compound & symmetry & functional & remark & result \\
\hline
YFeNiGe2 & I-4m2 & DFT-r2SCAN & - & single-crystal elastic constant C11 183 GPa; single-crystal elastic constant C12 82.1 GPa; single-crystal elastic constant C13 87.1 GPa; single-crystal elastic constant C33 174 GPa; single-crystal elastic constant C44 68.0 GPa; single-crystal elastic constant C66 49.5 GPa \\
TlHP2O7 & P2_1/c & DFT-r2SCAN & - & single-crystal elastic constant C44 24.8 GPa; single-crystal elastic constant C55 37.9 GPa; single-crystal elastic constant C66 24.2 GPa; single-crystal elastic constant C15 12.1 GPa; single-crystal elastic constant C25 -5.0 GPa; single-crystal elastic constant C35 2.3 GPa \\
TiMoPd6 & Pmm2 & DFT-r2SCAN & - & single-crystal elastic constant C44 70.3 GPa; single-crystal elastic constant C55 63.4 GPa; single-crystal elastic constant C66 35.6 GPa \\
C9H8Cl3NO2 & P-1 & r2SCAN+rVV10 & - & single-crystal elastic constant C24 0.5 GPa; single-crystal elastic constant C25 0.7 GPa; single-crystal elastic constant C26 -1.7 GPa; single-crystal elastic constant C34 -2.4 GPa; single-crystal elastic constant C35 -4.4 GPa; single-crystal elastic constant C36 1.7 GPa \\
La3Mg3Ni2 & C2/m & DFT-r2SCAN & - & single-crystal elastic constant C44 31.0 GPa; single-crystal elastic constant C55 14.3 GPa; single-crystal elastic constant C66 25.4 GPa; single-crystal elastic constant C15 4.7 GPa; single-crystal elastic constant C25 -2.6 GPa; single-crystal elastic constant C35 -4.1 GPa \\
Cr2Pd4Au3 & C2/m & DFT-r2SCAN & - & single-crystal elastic constant C46 -0.4 GPa \\
C4H7LiO6 & P2_1/c & r2SCAN+rVV10 & - & single-crystal elastic constant C44 4.1 GPa; single-crystal elastic constant C55 14.9 GPa; single-crystal elastic constant C66 6.6 GPa; single-crystal elastic constant C15 -2.0 GPa; single-crystal elastic constant C25 -0.9 GPa; single-crystal elastic constant C35 -0.2 GPa \\
CrMnAl24 & C2/m & DFT-r2SCAN & - & single-crystal elastic constant C46 0.1 GPa \\
Rh3Zn2In & P4/mmm & DFT-r2SCAN & - & single-crystal elastic constant C11 264 GPa; single-crystal elastic constant C12 147 GPa; single-crystal elastic constant C13 148 GPa; single-crystal elastic constant C33 276 GPa; single-crystal elastic constant C44 103 GPa; single-crystal elastic constant C66 107 GPa \\
MgTa2O6 & P321 & DFT-r2SCAN & - & single-crystal elastic constant C11 335 GPa; single-crystal elastic constant C12 123 GPa; single-crystal elastic constant C13 154 GPa; single-crystal elastic constant C33 345 GPa; single-crystal elastic constant C44 140 GPa; single-crystal elastic constant C14 2.8 GPa \\
PtAu2Sn4 & C2/m & DFT-r2SCAN & - & single-crystal elastic constant C11 158 GPa; single-crystal elastic constant C12 57.3 GPa; single-crystal elastic constant C13 54.0 GPa; single-crystal elastic constant C22 122 GPa; single-crystal elastic constant C23 79.0 GPa; single-crystal elastic constant C33 123 GPa \\
Pd4In & C2/m & DFT-r2SCAN & elastically unstable & single-crystal elastic constant C11 265 GPa; single-crystal elastic constant C12 113 GPa; single-crystal elastic constant C13 112 GPa; single-crystal elastic constant C22 268 GPa; single-crystal elastic constant C23 95.5 GPa; single-crystal elastic constant C33 281 GPa \\
Zr3NiPd3As4 & Pm & DFT-r2SCAN & - & single-crystal elastic constant C46 -0.8 GPa \\
AgCrO3F & C2/m & DFT-r2SCAN & - & single-crystal elastic constant C46 3.8 GPa \\
TaVSi & P-62m & DFT-r2SCAN & - & single-crystal elastic constant C11 373 GPa; single-crystal elastic constant C12 118 GPa; single-crystal elastic constant C13 147 GPa; single-crystal elastic constant C33 304 GPa; single-crystal elastic constant C44 154 GPa \\
Ba4HfN4 & P-1 & DFT-r2SCAN & - & single-crystal elastic constant C11 94.0 GPa; single-crystal elastic constant C12 42.1 GPa; single-crystal elastic constant C13 44.3 GPa; single-crystal elastic constant C22 82.9 GPa; single-crystal elastic constant C23 48.2 GPa; single-crystal elastic constant C33 95.2 GPa \\
Ca2PdRuO6 & C2/m & DFT-r2SCAN & - & single-crystal elastic constant C46 -14.3 GPa \\
Ba6Ag5 & Immm & DFT-r2SCAN & - & single-crystal elastic constant C11 36.3 GPa; single-crystal elastic constant C12 12.8 GPa; single-crystal elastic constant C13 16.6 GPa; single-crystal elastic constant C22 38.6 GPa; single-crystal elastic constant C23 13.2 GPa; single-crystal elastic constant C33 35.4 GPa \\
WNiP8 & P-31c & DFT-r2SCAN & - & single-crystal elastic constant C11 306 GPa; single-crystal elastic constant C12 73.1 GPa; single-crystal elastic constant C13 77.2 GPa; single-crystal elastic constant C33 310 GPa; single-crystal elastic constant C44 126 GPa; single-crystal elastic constant C15 33.9 GPa \\
Ti3V3C & Fd-3m & DFT-r2SCAN & - & single-crystal elastic constant C11 212 GPa; single-crystal elastic constant C12 131 GPa; single-crystal elastic constant C44 59.0 GPa \\
Ca3Mg2Pd4 & C2/m & DFT-r2SCAN & - & single-crystal elastic constant C44 28.3 GPa; single-crystal elastic constant C55 21.4 GPa; single-crystal elastic constant C66 24.0 GPa; single-crystal elastic constant C15 1.8 GPa; single-crystal elastic constant C25 1.9 GPa; single-crystal elastic constant C35 3.4 GPa \\
In2Ta2NbS6 & R32 & DFT-r2SCAN & - & single-crystal elastic constant C11 149 GPa; single-crystal elastic constant C12 37.3 GPa; single-crystal elastic constant C13 6.3 GPa; single-crystal elastic constant C33 20.8 GPa; single-crystal elastic constant C44 11.7 GPa; single-crystal elastic constant C14 0.4 GPa \\
MnTaO4 & P-1 & r2SCAN+U & - & single-crystal elastic constant C45 -1.1 GPa; single-crystal elastic constant C46 4.3 GPa; single-crystal elastic constant C56 4.2 GPa \\
C11H12O2S2 & P2_1 & r2SCAN+rVV10 & - & single-crystal elastic constant C11 17.3 GPa; single-crystal elastic constant C12 11.2 GPa; single-crystal elastic constant C13 8.2 GPa; single-crystal elastic constant C22 20.1 GPa; single-crystal elastic constant C23 7.2 GPa; single-crystal elastic constant C33 14.2 GPa \\